We ran r2SCAN meta-GGA on SrCaMg4Ag2 (Pmm2) (remark: doubtful: the cell and its end members may not have kept one structure) and found that its ΔE_mix vs. Pmm2 SrCaAg6 and Pmm2 SrCaMg6 is -71.27 meV atom⁻¹.